wurtzite AlN, hafnium-oxygen pair (Hf_Al–O_N), C1 geometry, q = -2
functional: RPBE at r2SCAN's lattice
shortest defect bond length d_O-Al from a single-k-point calculation in the 72-site supercell: 1.797 Å

H-terminated Si(100)-(2×1) with one H per dimer atom, reaction Si-H* + TaF5 → Si-TaF4* + HF (ligand exchange on a hydrogen-ended surface), simulation box cross-sectional area: 1.18 nm2
functional: HSE06-D3(BJ)//r2SCAN+rVV10 with a ωB97M-V cluster correction
remark: not checked against measurements
ΔE_ads of the pre-reaction complex (negative when bound): -0.66 eV
energy of the separated products relative to the separated reactants: 1.03 eV
relative energy of the adsorbed product state before desorption (separated reactants = 0): 0.78 eV
desorption energy of the gaseous byproduct: 0.25 eV

hydroxylated anatase TiO2(001) at a terminal OH coverage of 4.7 nm⁻², surface Ti atom (bonded to 5 O, and to O of the adsorbate; 1.6 Å below the adsorbate-free surface's top heavy atom) beside intact adsorbed EtOH, surface concentration Γ = 0.78 nm⁻²
functional: r2SCAN on r2SCAN+rVV10 geometries
remark: the real surface's full reconstruction is left out
Ti Bader charge (ground state): 2.34 e
Bader atomic charge q(Ti) in the core-hole final state, hole charge counted: 2.14 e

reaction Al(EtCp)Cl* → AlCl* + (EtCp)* on Al-terminated Ni2Al3(10-11)
functional: r2SCAN+rVV10//rev-vdW-DF2
remark: the same calculation in rev-vdW-DF2 missed its lab check; DFT didn't follow the whole path
activation energy (Ea) relative to the adsorbed reactant state: 0.61 eV

dissociation of adsorbed HCOOH into adsorbed CHOH and O on F-precovered Rh(111) (9.9 F atoms per nm²), slab area 1.01 × 10⁻¹⁴ cm² per cell
functional: r2SCAN+rVV10//rev-vdW-DF2
remark: the same calculation in rev-vdW-DF2 missed its lab check on clean surfaces' barriers; the barrier may be too high, as the path starts above the reactants' lowest state; only an estimate, as no saddle converged; the slab's lower magnetic state isn't used
activation energy (Ea) relative to the adsorbed reactant state: 2.60 eV
reverse Ea relative to isolated adsorbed products: 1.83 eV
apparent activation energy relative to the gas-phase reactant: 0.93 eV

the aqueous cleavage of the Si-Ge bond of SiF3-Ge(GeH3)3 (a cluster model of SiGe) by water, 3 further explicit waters, in pure water, associative path
functional: LC-ωPBE-D3(BJ)/SMD//B3LYP-D4
remark: this method missed its lab check; ωB97M-V's barriers for Ge and SiGe are far above those from measured etch rates
ΔG‡(25 °C, largest rise from reactants or any earlier minimum): 97.3 kJ mol⁻¹
lg(k/s⁻¹) per bond from Eyring theory in pure H2O at 25 °C: -4.2

deposition of Ti5Si3(s) from 5 Ti(CH3CH(CH3)O)4(g) and 3 SiCl4(g) with release of 20 CH3C(CH3)O(g), 4 H2(g) and 12 HCl(g)
functional: rev-vdW-DF2
remark: this method missed its lab check, putting depositions too far uphill
electronic energy change of the reaction, ΔE: 38.79 eV
reaction Gibbs energy at 200 °C with all gaseous species at partial pressures of 1 bar: 14.13 eV
reaction Gibbs energy at 300 °C with all gaseous species at partial pressures of 1 bar: 9.71 eV
reaction Gibbs energy at 400 °C with all gaseous species at partial pressures of 1 bar: 5.31 eV

amorphous In-Zn-O with In:Zn = 1:2, hydroxyl's H at an O vacancy holding two H (charge +2)
functional: LAK on r2SCAN geometries
remark: such values missed their lab check, which had only other elements; a learned potential made the glass
mean abs(C_Q) for ²H over 7 sites: 0.240 MHz
min abs(C_Q) for ²H over 7 sites: 0.185 MHz
²H C_Q magnitude (max. of 7 sites): 0.297 MHz
²H NQCC (C_Q) magnitude scatter (1σ, N = 7 sites): 0.044 MHz

amorphous InGaZnO4 of low density (5.24 g/cm³), O atom (neighbours Ga at 1.84 Å (which has 4 O), Ga at 1.89 Å (4 O), Zn at 2.01 Å (5 O); 2.53 Å from the defect) at an O vacancy with one H 3.9 Å away (charge -1; as H on metal; the missing O was bonded to 2 In and 1 Ga; the metals nearest to the vacant site are In at 1.6 Å, In at 2.0 Å, In at 2.9 Å, In at 3.5 Å and Ga at 3.5 Å)
functional: r²SCAN
remark: such values missed their lab check; a learned potential made the glass; metals trap two of the electrons, and in HSE06 such forms are almost never as stable as charge +1
C_Q(¹⁷O): 4.70 MHz
η (EFG): 0.42

dissociation of adsorbed Al(CH3)3 into adsorbed Al(CH3)2 and CH3 on the Al/Ir-terminated IrAl(110) surface bearing 9.8 F atoms per nm², slab area 1.02 × 10⁻¹⁴ cm² per cell
functional: r2SCAN+rVV10//rev-vdW-DF2
remark: the same calculation in rev-vdW-DF2 missed its lab check on clean surfaces' barriers; the layer has a lower arrangement that the search missed; the surface itself rearranges; the layer rearranges into a higher form than its reference, and a lower one may exist; the search may have missed a lower arrangement of the layer; may include a further rebuilding of the surface; an earlier saddle may be higher
apparent activation energy relative to the gas-phase reactant: -2.89 eV

hydroxylated hexagonal La2O3(0001) (10.0 OH/nm²), C atom (in C6H16N2Zr; bonded to 2 H, N and C; one of 2 alike) of the adsorbed product of the step O-H* + O-Zr(NEtMe)3* → (O)2Zr(NEtMe)2* + HNEtMe (earlier: Zr(NEtMe)4 binds at O-H and loses NEtMe as HNEtMe), surface concentration Γ = 0.83 nm⁻²
functional: r2SCAN on r2SCAN+rVV10 geometries
remark: one of several forms of this termination; the surface is metastable, as it has a lower form; the product may have lower forms; a little less sure, as it converged slowly
Bader atomic charge q(C) in the core-hole final state, hole charge counted: -0.71 e
ΔN_Bader of the adsorbate (core-hole state minus ground state, overestimates charge transfer): 0.14

Ir(111) with one fcc-bound O atom per four top-layer Ir atoms (2×2 periodicity), F atom (bonded to S; F-S 1.57 Å; one of 2 alike) of intact adsorbed SF4, surface concentration Γ = 0.98 nm⁻²
functional: RPBE ΔSCF on r2SCAN+rVV10 geometries
remark: not checked against measurements; at best metastable, as a reacted form is lower
ΔEB(F 1s) + Φ(adsorbate-free surface), relative to gaseous SF4 F bonded to S at 1.56 Å: -3.24 eV

reaction ZrCp2Cl2(g) + Si3H8(g) → ZrSi2(s) + 2 CpH(g) + SiCl2(g) + 3 H2(g)
functional: r2SCAN+rVV10//rev-vdW-DF2
remark: this method missed its lab check, putting depositions too far uphill
electronic energy change of the reaction, ΔE: 3.38 eV
reaction Gibbs energy at 200 °C with all gaseous species at partial pressures of 1 bar: 0.89 eV
reaction Gibbs energy at 300 °C with all gaseous species at partial pressures of 1 bar: 0.40 eV
reaction Gibbs energy at 400 °C with all gaseous species at partial pressures of 1 bar: -0.08 eV

amorphous In-Ga-O with In:Ga = 2:1, O atom (bonded to 3 In and 1 Ga at 2.03 to 2.65 Å), pristine, quenched model 3
functional: LAK on r2SCAN geometries
remark: such values missed their lab check; a learned potential made the glass
C_Q(¹⁷O): 3.90 MHz

adsorbed WF6 on the hydroxylated (001) surface of monoclinic ZrO2, with 7.5 bridging OH groups per nm², coverage 0.93 × 10¹⁴ cm⁻², molecular state
functional: rev-vdW-DF2//r2SCAN+rVV10
remark: not checked against measurements; at best metastable, as a reacted form is lower in r2SCAN+rVV10
energy of adsorption, negative when adsorption is favorable: -1.09 eV

gaseous Mg(SiMe3)Cl, name: chloro(trimethylsilyl)magnesium
functional: binary-encounter-Bethe (BEB) theory on Hartree-Fock orbitals with an ωB97M-V threshold
remark: this method missed its lab check
total electron ionization (EI) cross-section maximum: 18.2 Å²

Si2N2O, recoiling Si atom, in sinoite (c < b < a), an atom bonded to 3 N and 1 O in a 200-atom cell at 0 K, recoiling along [-0.25 0.69 1], 46° off-bond, 0.5 Å from the O atom 3.3 Å ahead, one 46.9 eV recoil event
functional: HSE06 on r2SCAN geometries
remark: not checked against measurements
total formation energy of the relaxed residual defects: 8.14 eV

(001)-oriented polar orthorhombic HfO2 (space group Pca2_1) between short-circuited (110)-oriented tungsten electrodes, 8-cation-layer film, bcc W coherently strained to the film, atomically sharp interfaces, monodomain, polarization referenced to cubic fluorite, top interface: −1/2 O and +1/2 N per outermost cation, polarization toward the top interface
functional: r2SCAN+rVV10
remark: not checked against measurements
out-of-plane internal field E_int in the film (positive if parallel to the polarization): -2.0 MV/cm

C-type Y2O3, cobalt incorporated on the yttrium sublattice (Co_Y), at the Y site with 6 O neighbors (average distance 2.28 Å), spin moment 4 μB in the 0 charge state and 3 μB in the -1 charge state
functional: DD-r2SCAN
remark: a real capture probably passes through an excited state; the host also self-traps holes; such barriers missed their lab check, and real ones can be far lower
classical barrier for hole capture at charge state -1 (configuration-coordinate diagram): 0.51 eV
Marcus barrier height for hole trapping at the defect with charge -1: 0.39 eV

the reaction SiCl* → Cl* + Si* on Si-terminated NiSi2(111) precovered with 15.6 Si per nm², 1.15 nm² cell
functional: harmonic transition-state theory on r2SCAN+rVV10//rev-vdW-DF2
remark: the same calculation in rev-vdW-DF2 missed its lab check on clean surfaces' barriers; the surface itself rearranges; the barrier may be too high, as the path starts above the reactants' lowest state
log10 k_fwd (s⁻¹) at 200 °C: 2.7
log10 k_fwd (s⁻¹) at 300 °C: 4.5
log10 k_fwd (s⁻¹) at 400 °C: 5.7
log10 of the reverse reaction rate per site in s⁻¹ at unit coverages and 300 °C: 6.2

MgO in Fm-3m, nitrogen-sodium pair (N_O–Na_Mg), charge +1, spin 1/2, about Cs symmetry, nucleus: Mg with 5 O at 1.93 to 2.15 Å and 1 N at 1.97 Å, 1.97 Å from the atom with the most spin
functional: HSE
remark: this charge is never the stable one
²⁵Mg quadrupolar coupling constant CQ: 10.8 MHz
quadrupole asymmetry parameter: 0.84
site spin magnetisation (Voronoi-cell integration): -0.003 electrons
spin-up minus spin-down s occupation in the atom's PAW sphere: -0.001 electrons
p-projected spin magnetization within the atom's PAW sphere: -0.002 electrons
d-orbital spin population in the atom's PAW sphere: -0.001 electrons

(001)-oriented polar orthorhombic Hf0.5Zr0.5O2 (space group Pca2_1) between short-circuited (110)-oriented tungsten electrodes, 8 cation planes thick, ordered alloy, bcc W strained to fit the film, abrupt single-domain model, polarization counted from cubic fluorite, with Mg in place of all the outermost cations and 1 O removed for each outermost cation at its top interface, polarized toward the top interface
functional: RPBE on r2SCAN+rVV10 geometries
remark: not checked against measurements; the film became distorted at an interface
top-contact Schottky barrier for electrons minus that of the stoichiometric contact: 0.38 eV

reaction Ru(Me-amd)2(CO)2* → Ru(Me-amd)2(CO)* + CO* on Ru(0001) precovered with 13.2 Al per nm², 1.59 nm² cell, Me-amd: N,N'-dimethylacetamidinate
functional: harmonic transition-state theory on RPBE//rev-vdW-DF2
remark: the surface itself rearranges; the search may have missed a lower arrangement of the layer; may be too fast, as any rise to the separated fragments isn't counted
log10 of the reaction probability per incident gas molecule at 300 °C: -39.2

amorphous Ga2O3, O atom (bonded to 3 Ga; 3.04 Å from the defect) at an O vacancy with one H 2.1 Å away (charge -1; as H on metal; the missing O was bonded to 3 Ga; the metals nearest to the vacant site are Ga at 1.4 Å, Ga at 1.6 Å, Ga at 2.2 Å, Ga at 3.2 Å and Ga at 3.6 Å)
functional: HSE06 on r2SCAN geometries
remark: such values missed their lab check; a learned potential made the glass; metals trap two of the electrons
C_Q(¹⁷O): 4.95 MHz